DFT results

## Ta3MoC4 in R-3m, no. 166
DFT-PBEsol results
density of states N(E) averaged over approximately EF ± 0.2 eV: 0.359 states/eV per atom
G_Hill: 218.3 GPa
Young's modulus E in the Hill approximation: 541.4 GPa
C11: 619.9 GPa
C12: 189.0 GPa
C13: 232.7 GPa

## NbMoW5 in Cm, no. 8
TPSS results
density of states N(E) averaged over approximately EF ± 0.2 eV: 0.413 states/eV per atom

## CuIn5 in P4/mmm, no. 123
AM05 results
remark: doubtful
density of states N(E) averaged over approximately EF ± 0.2 eV: 0.442 states/eV per atom

## ZrIr2Si2 in I4/mmm
DFT-r2SCAN results
density of states N(E) averaged over approximately EF ± 0.2 eV: 0.329 states/eV per atom
G_Hill: 114.6 GPa
Young's modulus E in the Hill approximation: 294.4 GPa
C11: 380.4 GPa
C12: 162.9 GPa
C13: 138.7 GPa